crystal  system  method  remark  result
reaction Mo(CH2CHCH2)Cp(CO)2* → MoCp(CO)2* + CH2CHCH2* on Mo(321) precovered with 1.8 (Cp) per nm²  1.67 nm² surface supercell  harmonic transition-state theory on RPBE//rev-vdW-DF2  an adsorbate's ring lies on the surface, and has nearly left its metal; it may split as it lands; the barrier may be far too high, as the path may not begin at the reactant's lowest pose; DFT didn't follow the whole path; may be too fast, as any rise to the separated fragments isn't counted  log10 of the forward rate coefficient in s⁻¹ at 200 °C 8.6; log10 of the forward rate coefficient in s⁻¹ at 300 °C 9.6; log10 of the forward rate coefficient in s⁻¹ at 400 °C 10.3
the reaction Rh(C2H4)2(acac)* → Rh(C2H4)2* + acac* on Rh(211) precovered with 5.6 Al per nm²  1.78 nm² cell, acac: acetylacetonate  harmonic transition-state theory on r2SCAN+rVV10//rev-vdW-DF2  the same calculation in rev-vdW-DF2 missed its lab check on clean surfaces' barriers; it may split as it lands; the slab's lower magnetic state isn't used; may be too fast, as any rise to the separated fragments isn't counted  log10 of the forward rate coefficient in s⁻¹ at 200 °C 10.8; log10 of the forward rate coefficient in s⁻¹ at 300 °C 11.0; log10 of the forward rate coefficient in s⁻¹ at 400 °C 11.2
reaction Ru(Me-amd)2(CO)2* + O* → Ru(Me-amd)(CO)2* + CH3NC(CH3)(O)NCH3* on Ru(10-15) precovered with 5.9 O per nm²  1.69 nm² cell, Me-amd: N,N'-dimethylacetamidinate  harmonic transition-state theory on RPBE//rev-vdW-DF2  the layer rearranges into a higher form than its reference, and a lower one may exist; the search may have missed a lower arrangement of the layer; the path's real top is probably higher; only an estimate, as no saddle converged; may be too fast, as any rise to the separated fragments isn't counted  log10 k_fwd (s⁻¹ per site, unit coverages) at 200 °C -2.6; log10 k_fwd (s⁻¹ per site, unit coverages) at 300 °C -0.2; log10 k_fwd (s⁻¹ per site, unit coverages) at 400 °C 1.6
reaction Ir(acac)3* + H* → Ir(acac)2* + Hacac* on Ir(211) precovered with 5.5 H per nm²  1.82 nm² cell, Hacac: acetylacetone (enol), acac: acetylacetonate  harmonic transition-state theory on optB88-vdW//rev-vdW-DF2  the same calculation in rev-vdW-DF2 missed its lab check on clean surfaces' barriers; the barrier may be too high, as the path starts above the reactants' lowest state; the path may rise further; only an estimate, as no saddle converged; may be too fast, as any rise to the separated fragments isn't counted  log10 k_fwd (s⁻¹ per site, unit coverages) at 200 °C -12.6; log10 k_fwd (s⁻¹ per site, unit coverages) at 300 °C -8.4; log10 k_fwd (s⁻¹ per site, unit coverages) at 400 °C -5.4